We ran SevenNet-0 (machine-learned potential) on NbCo2Al in P4/mmm and found that its B0 is 223 GPa. We ran GGA-PBE on monoclinic Sc₅InN₆ in #10 and found that its B0 is 192 GPa. When rhombohedral MgGeO₃ in #155 is calculated with rigid-ion Morse (force field), the B0 is 197 GPa. In the lab, MgGeO3 (ilmenite, R-3) shows a bulk modulus of 187 GPa (powder, isothermal, K' assumed 4, cubic anvil press XRD). We ran MACE-MPA-0 (machine-learned potential) on tetragonal La₂MnAl₈ in #123 and found that its B0 is 72 GPa. When trigonal CdAs₂O₆ in #162 is calculated with r²SCAN, the B0 is 154 GPa. We ran GGA-PBE on trigonal NbSiC₂ in #156 and found that its B0 is 196 GPa. When trigonal Nb₄CS₃ in #156 is calculated with PET-MAD-S 1.6 (machine-learned potential), the B0 is 180 GPa. We ran PET-MAD-S 1.6 (machine-learned potential) on InGaAlAs3 in P3m1 and found that its B0 is 62 GPa. We ran MACE-MPA-0 (machine-learned potential) on Ni2SSe in P-6m2 and found that its B0 is 119 GPa. We ran GGA-PBE on hexagonal KI in #194 (at 1 GPa) and found that its B0 is 15 GPa. As measured, KI (Fm-3m) at ambient pressure has a bulk modulus of 11.9 GPa (single crystal, 298 K, from single-crystal elastic constants). When B2 WMo (optimized from the CsCl prototype) is calculated with EAM (force field), the B0 is 295 GPa. When rhombohedral Hg₂SeTe in #160 is calculated with GGA-PBEsol, the B0 is 46 GPa. When monoclinic Os₃NiSb₃As₅ in #6 is calculated with PET-OMat-S (machine-learned potential), the B0 is 130 GPa. When hexagonal AuCuV₂Te₄ in #187 is calculated with PET-OMat-S (machine-learned potential), the B0 is 44 GPa. When rhombohedral GaB₃SbAs₃ in #160 is calculated with PET-OMat-S (machine-learned potential), the B0 is 95 GPa. When tetragonal LaMgBiSb in #129 is calculated with GGA-PBE, the B0 is 47 GPa. We ran PET-OMat-S (machine-learned potential) on tetragonal AgScV₂O₆ in #123 and found that its B0 is 180 GPa. When tetragonal CaAl₂ZrO₆ in #123 is calculated with GGA-PBE, the B0 is 197 GPa. We ran MACE-MPA-0 (machine-learned potential) on Hf4Zr3N7 in R-3m and found that its B0 is 264 GPa. We ran r2SCAN+D3(BJ) on SrCa2F6 in I4/mmm and found that its B0 is 86 GPa. When rhombohedral InGa₃AlN₅ in #160 is calculated with PET-OMat-S (machine-learned potential), the B0 is 157 GPa. We ran SevenNet-l3i5 (machine-learned potential) on orthorhombic Nb₃CrO₈ in #71 and found that its B0 is 180 GPa. We ran BLYP on cubic Pt₃In in #221 (in the Pt₃Ag lattice) and found that its B0 is 201 GPa. When chalcopyrite MgSnAs₂ is calculated with r²SCAN, the B0 is 54 GPa.